First-principles data

HfGeN2 (R3m) by r2SCAN+rVV10 => mass per unit volume 8.24 g/cm^3, energy above the convex hull of competing phases 440 meV per atom, E_coh 5.85 eV atom⁻¹
CsInZr₂O₆ (P1̄) by r2SCAN+rVV10 => mass per unit volume 5.13 g/cm^3, energy above the convex hull of competing phases 44 meV per atom, E_coh 6.21 eV atom⁻¹
LuCuGa₃ (Cccm) by r2SCAN => mass per unit volume 8.71 g/cm^3, energy above the convex hull of competing phases 23 meV per atom, E_coh 3.77 eV atom⁻¹, total density of states (TDOS) at E_F 0.20 per eV per atom
ScInF6 (P312) by r2SCAN+rVV10 => mass per unit volume 3.54 g/cm^3, energy above the convex hull of competing phases 144 meV per atom, E_coh 4.93 eV atom⁻¹
Cs₂KRhF₆ (Fm3̄m) by r2SCAN+rVV10 => mass per unit volume 4.78 g/cm^3, energy above the convex hull of competing phases -49 meV per atom, E_coh 4.07 eV atom⁻¹ [experimental value: density 4.59 g/cm³ (elpasolite, powder)]
Eu₂AsSe (P4/mmm) by r2SCAN+rVV10 => mass per unit volume 6.91 g/cm^3, energy above the convex hull of competing phases 4 meV per atom, E_coh 4.53 eV atom⁻¹, total density of states (TDOS) at E_F 1.35 per eV per atom
TbCo₂Si₂ (I4/mmm) by r2SCAN => mass per unit volume 7.65 g/cm^3, energy above the convex hull of competing phases -93 meV per atom, total density of states (TDOS) at E_F 0.44 per eV per atom
Pd₃Te₂ (Cmcm) by r2SCAN => mass per unit volume 9.62 g/cm^3, energy above the convex hull of competing phases 63 meV per atom, E_coh 3.70 eV atom⁻¹, total density of states (TDOS) at E_F 0.53 per eV per atom [experimental value: density 9.87 g/cm³ (Rh3Te2 type, X-ray density, X-ray diffraction)]
Mg₃NF₃ (Pm3̄m) by r2SCAN => mass per unit volume 3.21 g/cm^3, energy above the convex hull of competing phases -15 meV per atom, E_coh 4.61 eV atom⁻¹ [experimental value: density 3.18 g/cm³ (cubic, X-ray density, powder X-ray diffraction)]
Ni₄SnGe₃ (P6̄m2) by r2SCAN => mass per unit volume 8.13 g/cm^3, energy above the convex hull of competing phases 50 meV per atom, E_coh 4.39 eV atom⁻¹, total density of states (TDOS) at E_F 0.47 per eV per atom
B-type Tm₂SiO₅ by r2SCAN => mass per unit volume 7.25 g/cm^3, energy above the convex hull of competing phases -25 meV per atom
Y2Pd2Cd (P4/mbm) by r2SCAN => mass per unit volume 7.61 g/cm^3, energy above the convex hull of competing phases -10 meV per atom, E_coh 4.32 eV atom⁻¹, total density of states (TDOS) at E_F 0.71 per eV per atom
Y₂Mg₂Nb₃B₁₂ (P6̄m2) by r2SCAN => mass per unit volume 5.18 g/cm^3, energy above the convex hull of competing phases 26 meV per atom, E_coh 6.19 eV atom⁻¹, total density of states (TDOS) at E_F 0.18 per eV per atom
Nb₅AlSn₃ (P6₃/mcm) by r2SCAN => mass per unit volume 8.38 g/cm^3, energy above the convex hull of competing phases 26 meV per atom, E_coh 5.29 eV atom⁻¹, total density of states (TDOS) at E_F 0.35 per eV per atom
KLaBe₃O₅ (P321) by r2SCAN+rVV10 => mass per unit volume 3.61 g/cm^3, energy above the convex hull of competing phases 205 meV per atom, E_coh 5.88 eV atom⁻¹
In₃TaS₄ (I4̄3m) by r2SCAN+rVV10 => mass per unit volume 5.04 g/cm^3, energy above the convex hull of competing phases 217 meV per atom, E_coh 4.22 eV atom⁻¹
Ag₉GaTeS₅ (P2₁3) by r2SCAN+rVV10 => mass per unit volume 6.92 g/cm^3, energy above the convex hull of competing phases -1 meV per atom, E_coh 3.33 eV atom⁻¹
YZr₄Si₃ (Amm2), no spin by r2SCAN => mass per unit volume 5.53 g/cm^3, E_coh 5.93 eV atom⁻¹, total density of states (TDOS) at E_F 0.456 per eV per atom
Zn₂ZrGe₄O₁₂ (P4/nbm) by r2SCAN => mass per unit volume 5.35 g/cm^3, energy above the convex hull of competing phases 11 meV per atom, E_coh 5.16 eV atom⁻¹
Th₂NiCu (Fm3̄m) by r2SCAN => mass per unit volume 11.13 g/cm^3, energy above the convex hull of competing phases 172 meV per atom, E_coh 5.21 eV atom⁻¹, total density of states (TDOS) at E_F 1.01 per eV per atom
NpAu₂Si₂ (I4/mmm) by r2SCAN => mass per unit volume 12.13 g/cm^3, energy above the convex hull of competing phases -71 meV per atom, E_coh 4.63 eV atom⁻¹, total density of states (TDOS) at E_F 0.26 per eV per atom
LiGaCO₄ (Pnma) by PBEsol => mass per unit volume 4.35 g/cm^3
RaWOS3 (P1) by r2SCAN+rVV10 => mass per unit volume 5.47 g/cm^3, energy above the convex hull of competing phases 66 meV per atom, E_coh 5.28 eV atom⁻¹
CaYPd₆ (Pmma) by r2SCAN => mass per unit volume 9.29 g/cm^3, energy above the convex hull of competing phases 26 meV per atom, E_coh 4.55 eV atom⁻¹, total density of states (TDOS) at E_F 0.63 per eV per atom